Simulation summary

rev-vdW-DF2 predicts that Al(CH3)Cl adsorbed on Cu(111) has a sum of net atomic Bader charges over the adsorbate of 0.44 e, an adsorbate-induced work function change, one adsorbate per 0.9 nm² of -0.09 eV and a wavenumber of the stiffest harmonic adsorbate mode of 3025 cm-1. ωB97X-D3(BJ) predicts that TiI4 + BCl3 → TiClI3 + BCl2I (gas-phase ligand exchange) has a reacting Ti-I bond length in reactant 1 of 2.49 Å, a Mayer bond index for the Ti-I bond that reacts in the first reactant of 1.33, a Ti Hirshfeld charge (first reactant) of 0.17 e, a B–Cl bond length (reacting bond, second reactant) of 1.74 Å, a BO_Mayer(B–Cl) of the reacting bond in reactant 2 of 1.33 and a charge on the boron centre in the second reactant by Hirshfeld partitioning of 0.16 e. HSE06 (partly with r²SCAN force constants) + T-matrix and Boltzmann transport predicts that W on C's site in C (Fd-3m) (neutral, 2 unpaired electrons, 1e20 defects/cm³) (remark: the same calculation in r2SCAN missed its lab check; leaves out scattering by the defect's spin or reorientation; from a small supercell, whose images affect the defect strongly) has a mean inverse phonon lifetime at 4 THz from defect-induced force-constant changes alone of 0.61 ns⁻¹, a mean inverse phonon lifetime at 6 THz from defect-induced force-constant changes alone of 3.5 ns⁻¹, a mean inverse phonon lifetime at 8 THz from defect-induced force-constant changes alone of 14 ns⁻¹, a mean inverse phonon lifetime at 12 THz from defect-induced force-constant changes alone of 310 ns⁻¹, a mean inverse phonon lifetime at 16 THz from defect-induced force-constant changes alone of 190 ns⁻¹ and a mean inverse phonon lifetime at 24 THz from defect-induced force-constant changes alone of 120 ns⁻¹. r²SCAN+rVV10 predicts that SiH4 adsorbed on the bare (111) surface of Ge in a (2×2) adatom plus rest-atom reconstruction (0.60 intact molecules per nm²) has a substrate deformation energy E_def,sub of 0.00 eV, a ΔE_def of the adsorbate of 0.00 eV, an adsorbate-surface interaction energy relative to the deformed fragments of -0.26 eV, a nonlocal correlation contribution to the adsorption energy (dispersion) of -0.15 eV, a ΔE_ZPE on adsorption of 0.02 eV and a maximum adsorbate vibrational wavenumber (harmonic approximation) of 2231 cm-1. transition-state theory on optB88-vdW//r²SCAN+rVV10 predicts that MoCl5 adsorbed on a full inhibitor layer of butylamine (bound by BuNH2 → C4H11N*; 1.7 per nm²), less one molecule per cell, on amorphous Si3N4 with 4.3 NH2 and 4.3 NH per nm² (1.16 nm² cell) (remark: not checked against measurements; a better pose may have been missed; one patch of a glass that a learned potential made; the slab has a lower form; with estimated vibrations) has a molecular desorption activation energy from the local Arrhenius slope at 400 °C of 1.93 eV, a log10 of the rate constant for non-dissociative desorption in s⁻¹ at 250 °C of 0.4, a log10 of the rate constant for non-dissociative desorption in s⁻¹ at 400 °C of 4.6 and a log10 of the rate constant for non-dissociative desorption in s⁻¹ at 550 °C of 7.2. DFT (r2SCAN) predicts that calcium- and zirconium-codoped wurtzite AlN, with 12.5% and 12.5% of cation sites occupied, respectively (fully relaxed, one Al36Ca6Zr6N48 SQS, lowest unconstrained polarization switching pathway found for 48 f.u.) (remark: not checked against measurements) has a barrier height for polarization switching of 51.3 meV per formula unit. r²SCAN+rVV10 gives zb-GaN:Ti with Ti on 12.5% of cation sites and compensating cation vacancies on 4.17% (relaxed lattice parameters and positions (zero stress), one Ga40Ti6N48 SQS, no configurational averaging) a Bader charge of Ga (average) of 1.65 e, a Bader charge of Ti (average) of 2.03 e and a Bader charge of N (average) of -1.63 e. transition-state theory on optB88-vdW//r²SCAN+rVV10 gives the reaction N-H* + GeH4 → N-GeH3* + H2 on a-Si2N2O (NH2: 1.7 nm⁻², OH: 3.4 nm⁻², NH: 3.4 nm⁻²) (at a gas pressure of 10 Pa, in a 1.18 nm² simulation cell) (remark: r2SCAN+rVV10 missed its lab check on sticking probabilities; its edge-sharing tetrahedra may be unusually reactive; one patch of a glass that a learned potential made; the slab has a lower form; with estimated vibrations) a log10 of the net rate per site in s⁻¹ at 150 °C, for this reaction in the absence of competing ones of -16.5, a log10 of the net rate per site in s⁻¹ at 250 °C, for this reaction in the absence of competing ones of -13.3, a log10 of the net rate per site in s⁻¹ at 350 °C, for this reaction in the absence of competing ones of -11.0 and a log10 of the net rate per site in s⁻¹ at 450 °C, for this reaction in the absence of competing ones of -9.3.